| crystal | space group | system | functional | cleavage energy [J/m²] |
|---|---|---|---|---|
| NiS2 | P21/c | two-dimensional (2D) nanosheet, 2-layer | rVV10 | 0.53 |
| PtPd2Te3Se3 | R3 | two-dimensional (2D) nanosheet, 3-layer | rVV10 | 0.83 |
| Sc4C2F3 | P-3m1 | two-dimensional (2D) nanosheet, 2-layer | BEEF-vdW | 0.21 |
| BaPbI | R-3m | sheet, 2 layers | rev-vdW-DF2 | 0.16 |
| AsS2 | C2 | two-dimensional (2D) nanosheet, number of layers: 1 | rVV10 | 0.35 |
| AlOCl | Pca21 | two-dimensional (2D) nanosheet, 2-layer | MACE-MPA-0+D3(BJ) (machine-learned potential) | 0.03 |
| HfTaSnSe6 | Cm | sheet, 2 layers | rVV10 | 0.42 |
| Sn4GeS4Se6 | Cm | sheet, 1 layer | r²SCAN+D3(BJ) | 0.30 |
| PtOF2 | Pca21 | sheet, 2 layers | rVV10 | 0.36 |
| IrPt2S6 | C2/m | two-dimensional (2D) nanosheet, number of layers: 1 | rev-vdW-DF2 | 0.48 |
| Bi2O2ClBr | P4mm | two-dimensional (2D) nanosheet, number of layers: 1 | r²SCAN+rVV10 | 0.36 |
| NbW4S5Se5 | Cm | sheet, 1 layer | r²SCAN+D3(BJ) | 0.48 |